First-principles data

According to RPBE-D3//r2SCAN+rVV10, MoOCl₄/α-quartz SiO₂(0001), geminal silanol density 9.7 nm⁻² (adsorbed without dissociation, 0.70/nm²) (remark: the same calculation in r2SCAN+rVV10 missed its lab check) has an adsorption energy (negative if bound) of -0.61 eV.
According to optB88-vdW//rev-vdW-DF2, SiH₃Br(ads) on Mo(111) (remark: the same calculation in rev-vdW-DF2 missed its lab check) has an adsorption energy (negative if bound) of -2.01 eV and a formation energy (against SiH4(g), HBr(g) and H2(g)) of -2.77 eV.
According to RPBE-D3//r2SCAN+rVV10, Ga₂Cl₆ on the hydroxylated (0001) face of alpha-phase Al₂O₃ bearing 15.3 bridging OH nm⁻² (adsorbed without dissociation, 0.73/nm²) (remark: not checked against measurements; partly dissociated, with a bond stretched by over 18%; at best metastable, as a reacted form is lower in r2SCAN+rVV10) has an adsorption energy (negative if bound) of -2.26 eV.
At the RPA+rSE@PBEsol//r2SCAN+rVV10 level, HCl on 1 ML Cl-capped Si(111) (one Cl atop each top Si) (adsorbed without dissociation, 0.87/nm²) (remark: not checked against measurements) shows an adsorption energy (negative if bound) of -0.15 eV.
According to ωB97M-V//r2SCAN+rVV10, PH₃ adsorbed on amine-functionalized monoclinic HfO₂(001) with bridging NH₂ and bridging OH at 3.8 and 3.8 per nm², respectively (adsorbed without dissociation, 0.95/nm²) (remark: not checked against measurements; the surface is metastable, as it has a lower form) has an adsorption energy (negative if bound) of -0.52 eV.
According to rev-vdW-DF2, MoOCl₄ on Ru(0001) precovered with 0.25 ML O in hcp sites, (2×2) cell (adsorbed without dissociation, 0.99/nm²) (remark: not checked against measurements; at best metastable, as a reacted form is lower in r2SCAN+rVV10) has an adsorption energy (negative if bound) of -3.04 eV.
According to RPBE//rev-vdW-DF2, AlF₃(ads) on Ir(111) (remark: the same calculation in rev-vdW-DF2 missed its lab check) has an adsorption energy (negative if bound) of -0.48 eV and a formation energy (against Al(s), HF(g) and H2(g)) of -3.99 eV.